Computed values

Task: estimate the r2SCAN+rVV10 result for amorphous Al49Si34La17 oxynitride with 8% N (remark: a learned potential made the glass; this method failed its lab check; its conductivities tend to be low).
Answer: thermal conductivity (Allen-Feldman, 600 K) 1.12 W/(m·K)